First-principles data

## SnPSe3 [P21/c], uniaxially strained by -1% along [100]
DFT-PBE results
remark: doubtful: the k-points may have missed a band edge, or a crossing of bands
CBM effective mass: 0.63 m_0

## W2Mo2S7Se [P3m1], (0001)-plane biaxial strain: +2%
GFN1-xTB (tight binding) results
remark: doubtful: it relaxed to a cell whose proportions differ from the given one's by over 8%
CBM effective mass: 0.80 m_0

## Al3Ga2PAs4 [R3m]
PBE+D3(BJ) results
CBM effective mass: 0.08 m_0

## B2NP [Pmm2], pressurized to 1.5 GPa
GFN1-xTB (tight binding) results
remark: doubtful
CBM effective mass: 0.53 m_0